{"formula": "Sn2BaTe3", "sg": "C2/c, monoclinic", "case": "(100) surface, 14.0 Å slab", "xc": "r²SCAN", "electron affinity χ [eV]": 4.39}
{"formula": "Mg2CdZnO4", "sg": "P3m1", "case": "(11-20) surface, 6.7 Å film", "xc": "HSEsol", "electron affinity χ [eV]": 3.51}